First-principles data

1. V13S25 in P-3: r2SCAN (remark: the magnetic order is undecided) largest atomic moment 1.81 μB, magnetisation 0.25 T, lead of parallel spins over the best other order 2 meV per magnetic atom